DFT results

Task: estimate the transition-state theory on rev-vdW-DF2//r2SCAN+rVV10 result for the reaction O-H* + Mo(NMe2)4 → O-Mo(NMe2)3* + HNMe2 (Mo(NMe2)4 = tetrakis(dimethylamido)molybdenum) on TiN(111) ending in a complete oxygen layer at the would-be nitrogen sites, with every third O atom bonded to H (surface cell area 0.93 nm², p = 10 Pa) (remark: this method missed its lab check on sticking probabilities; a lower, reacted state exists; from a constrained structure, not a true saddle; with estimated vibrations).
Answer: log10(r_net / s⁻¹) per site at 150 °C, competing reactions neglected 4.1, log10(r_net / s⁻¹) per site at 250 °C, competing reactions neglected 2.9, log10(r_net / s⁻¹) per site at 350 °C, competing reactions neglected 1.8 and log10(r_net / s⁻¹) per site at 450 °C, competing reactions neglected 1.0

Q: What does DFT (r2SCAN) give for an unsupported 0.71-nm-thick nanosheet with (0001) faces, made of tungsten carbide (P-6m2, hexagonal) (5-layer slab, W-terminated on both sides) (remark: not checked against measurements)?
A: The energy ΔE above the bulk crystal at T = 0 K with W metal as the reservoir for atoms in excess of stoichiometry is 0.661 eV atom⁻¹ and the 0 K surface excess energy per nominal area with a metallic W reservoir for off-stoichiometric atoms is 3.59 J m-2.

Task: estimate the PBE0-D3(BJ)//ωB97X-D3(BJ) result for the gas-phase negative-ion formation process AgH + e⁻ → H⁻ + Ag (remark: not checked against measurements).
Answer: thermochemical threshold Eth(0 K) 1.58 eV

Q: What does hybrid DFT (HSE06) give for H-decorated O vacancy near the interface of amorphous SiO2 on amorphous InGaZnO4 (5.6 Å from interface 1 on the amorphous SiO2 side) (remark: one site in one model; the passivant doesn't stay bonded at the defect; its depth differs with its charge; not checked against measurements)?
A: The binding energy of H relative to a free H atom (positive if bound), charge state +2 before and after binding is 1.87 eV.

Q: What does ωB97M-V/C-PCM//B3LYP-D4 give for the reaction of water with Si(OH)3–CH2SiH3 (model compound for SiC or SiCO) that cleaves the Si–C linkage in aqueous solution (neat H₂O, associative path, 3 added explicit H₂O) (remark: this method missed its lab check; the change with temperature is unreliable)?
A: The log10(k_Eyring/s⁻¹) per bond at 80 °C in pure water is -16.9 and the log10(k_Eyring/s⁻¹) per bond at 160 °C in pure water is -13.1.

Q: What does r2SCAN+rVV10 give for one iridium atom on an unsupported 1T-PtS2 monolayer with two sulfur vacancies, one on each side, at the closest possible distance (remark: this method missed its lab check; the empty opening is metastable; a lower state that displaces an atom of the sheet isn't counted)?
A: The binding energy at the global-minimum site with respect to the free atom, positive if bound is 5.59 eV, the ΔE at the most stable site vs. bulk Ir is 2.00 eV and the energy at the most stable site relative to an adatom on the pristine sheet is -2.03 eV.

Q: What does r2SCAN+rVV10 give for HF-adsorbed a-Al2O3 (2.7 HF/nm², initially bare surface) (simulation cell with a 1.11 nm² cross-section parallel to the surface) (remark: a rebuilt layer, which a real surface needn't reach; one patch of a glass that a learned potential made)?
A: The q_F from Bader charge analysis, averaged over added F with 1 Al in the first coordination shell is -0.89 e and the average F-Al distance for added F with 1 bonded Al neighbors is 1.660 Å.

Task: estimate the CCSD(T)//ωB97X-D3(BJ) result for the appearance of I⁺ from gaseous SiFI under electron impact (co-products: SiF + 2 e⁻) (remark: not checked against measurements).
Answer: thermochemical threshold Eth(0 K) 13.28 eV

Task: estimate the r2SCAN+rVV10 result for an unsupported (110) nanosheet of 5 cation layers taken from the Pbcn polymorph of SnO2 (isostructural with α-PbO2) (indices defined for lattice constants 4.7, 5.7, 5.2 Å, nothing adsorbed) (remark: not checked against measurements).
Answer: effective CN in cation plane 1, numbered from the surface inward and averaged over both faces 5.4, effective CN in cation plane 2, numbered from the surface inward and averaged over both faces 5.9 and effective CN in cation plane 3, numbered from the surface inward and averaged over both faces 6.0

Task: estimate the r2SCAN with HSE06 band edges + a polaron self-interaction correction result for Mg at an interstitial site in HZO (P21, monoclinic) (ordered phase of the alloy) (remark: a lower state may be missing; a charge may not be stable; such peaks were too low in GaN).
Answer: vertical emission energy for radiative hole capture by the +1 state 3.50 eV

Q: What does ωB97M-V//ωB97X-D3(BJ) give for gaseous SiCl(SH) (name: chloro(sulfanyl)silicon) (remark: not checked against measurements)?
A: The vertical IP is 9.46 eV, the adiabatic IE is 9.10 eV, the vertical electron affinity (VEA) is 0.52 eV, the electron affinity E(optimized neutral) − E(optimized anion) is 0.86 eV and the VDE (anion) is 1.39 eV.

Task: estimate the one-shot HSE06 on r2SCAN+rVV10 orbitals and geometries result for a substrate-free HfO2 film 6 cation layers thick, cut parallel to the (001) plane of the monoclinic P21/c crystal (2×1 cell, bare, doped with 2 Gd for Hf and 1 O vacancy per 53 Å² cell, dopants in the middle layers) (remark: not checked against measurements; the doped film is only metastable).
Answer: energy of solution of bixbyite Gd2O3 with formation of monoclinic HfO2 0.805 eV per Gd

Q: What does LAK on r2SCAN geometries give for an In atom (bonded to 5 O; 3.83 Å from the defect) at an O vacancy (charge +2; the missing O was bonded to 2 In and 1 Ga; nearest metals In at 2.2 Å, Ga at 2.7 Å, Zn at 2.7 Å, In at 2.7 Å and Zn at 3.0 Å) in amorphous mixed oxide of indium, gallium and zinc in the atomic proportions 2:1:1 (remark: such values missed their lab check, which had only other elements; a learned potential made the glass)?
A: The nuclear quadrupole interaction constant C_Q(¹¹⁵In) is -291 MHz.

Q: What does LC-ωPBE-D3(BJ)/SMD//B3LYP-D4 give for the aqueous cleavage of the Si-H bond of Si(NH2)3-H (a cluster model of hydrogen-rich nitride or polysilazane) by OH⁻ (1 M etchant, 3 more waters treated explicitly, associative channel) (remark: this method missed its lab check; the change with temperature is unreliable)?
A: The decadic logarithm of the Eyring–Polanyi rate per bond in s⁻¹ at 80 °C with etchant at 1 mol dm⁻³ is 1.2.

Task: estimate the DFT (r2SCAN) result for a Ga atom (bonded to 5 O at 1.87 to 2.12 Å) in amorphous In-Ga mixed oxide with a molar In-to-Ga ratio of 3:1 (defect-free, melt-quenched sample 1) (remark: such values missed their lab check; a learned potential made the glass).
Answer: ⁷¹Ga quadrupolar coupling constant C_Q -14.2 MHz and asymmetry ηQ of the quadrupole coupling tensor 0.58

Q: What does PBEsol on HSE06 geometries give for B on Si's site next to interstitial H in Si2N2O (Cmc21) (charge -1, spin 1/2, about C1 symmetry, nucleus: Si with 1 O at 1.63 Å and 3 N at 1.72 to 1.73 Å, 2.84 Å from the atom with the most spin) (remark: this charge is never the stable one)?
A: The net unpaired spin inside the atomic Voronoi polyhedron is 0.000 electrons.

Task: estimate the LAK on r2SCAN geometries result for an O atom (bonded to 3 Ga at 1.82 to 1.97 Å) in amorphous Ga2O3 (defect-free, melt-quenched sample 1) (remark: such values missed their lab check; a learned potential made the glass).
Answer: ¹⁷O quadrupole coupling C_Q (eQV_zz/h) 4.89 MHz

Task: estimate the LAK on r2SCAN geometries result for a Ga atom (bonded to 4 O; 3.99 Å from the defect) at an O vacancy (charge 0; the missing O was bonded to 2 Ga and 1 Zn; nearest metals Zn at 1.4 Å, Ga at 1.7 Å, Ga at 2.8 Å, Ga at 3.6 Å and In at 3.7 Å) in reduced-density amorphous InGaZnO4 (ρ = 5.24 g cm⁻³) (remark: such values missed their lab check; a learned potential made the glass).
Answer: ⁷¹Ga quadrupolar coupling constant C_Q -12.1 MHz

Q: What does PBEsol ΔSCF on HSE06 geometries give for an As atom (bonded to 2 Ga at 2.52 to 2.58 Å and 2 In at 2.59 to 2.63 Å; 2.0 Å into the In0.5Ga0.5As from the interface) in a stack of cation-terminated In0.5Ga0.5As(001) capped with Al2O3 (remark: atoms' shifts narrowly missed their lab check; one small model of the interface; the alloy is an ordered stand-in)?
A: The As 3d XPS peak shift toward higher binding energy from the average position inside the In0.5Ga0.5As is 0.11 eV, the initial-state ΔBE(As 3d) vs. mean line in the In0.5Ga0.5As interior is 0.07 eV and the screening contribution to the As 3d binding energy shift relative to the average in the In0.5Ga0.5As interior is 0.04 eV.

Q: What does r2SCAN+rVV10//rev-vdW-DF2 give for *SiHF3 → *SiF3 + *H on C54-TiSi2(111) (Si-terminated) (remark: not checked against measurements; a pose with a barely broken bond is lower)?
A: The reaction energy relative to isolated adsorbed species, without coadsorbate interactions is -0.55 eV.

Q: What does r2SCAN+rVV10 give for wurtzite Al0.67Sc0.33N with Zn on 2.08% of the cation sites and O on 2.08% of the anion sites (stress-free, one quasi-random Al31Sc16ZnN47O cell) (remark: this method missed its lab check)?
A: The squared thickness-mode coupling factor k_t² is 24.4 %.

Task: estimate the r2SCAN-D4//ωB97X-D3(BJ) result for gaseous TiF2(NMe2) (name: (dimethylamido)difluorotitanium) (remark: not checked against measurements; a ground state's spin is unsure).
Answer: electron affinity E(optimized neutral) − E(optimized anion) 0.36 eV and VDE (anion) 1.11 eV

Task: estimate the ωB97M-V//PBE0-D3(BJ) result for the gas-phase reaction GeH3Me → GeH2Me + H.
Answer: bond strength as the dissociation enthalpy at T = 298 K 352.2 kJ mol⁻¹, Gibbs free energy of reaction at 298 K and 1 bar 314 kJ mol⁻¹, Gibbs free energy of reaction at 500 K and 1 bar 288 kJ mol⁻¹ and Gibbs free energy of reaction at 700 K and 1 bar 261 kJ mol⁻¹

Task: estimate the hybrid DFT (HSE06) result for F at an interstitial site in α-tin monoxide (remark: an unsure finite-size correction; a lower state may be missing; a charge may not be stable; this method missed its lab check).
Answer: (1−/1+) CTL above the VBM 0.27 eV and (1−/1+) CTL below the CBM 0.07 eV